Calculated properties

Formula & Functional & Remark & Result \\
\hline
Pnma SrTa2O6(001) on Fm-3m NaI(110) & r²SCAN+rVV10 with HSE06 band edges & - & ΔE$_{v}$ (SrTa$_{2}$O$_{6}$ relative to NaI) -2.09 eV; ΔE$_{c}$ (SrTa$_{2}$O$_{6}$ relative to NaI) -1.75 eV \\
orthorhombic AlInN$_{2}$(010) [wurtzite (10-10)] covered by monoclinic Ni$_{3}$Sn$_{4}$(100), coincidence cell 2 & r²SCAN+rVV10 with HSE06 band edges & this method failed a lab check: a barrier's change between two metals on one substrate & n-type barrier height 0.964 eV; p-type barrier height 1.55 eV \\